Computed values

When NbTa2N3 [R32] (+1.6% (10-10) biaxial strain) is calculated with PBE0+D3(BJ)-ATM, the calculated band gap is 0.00 eV.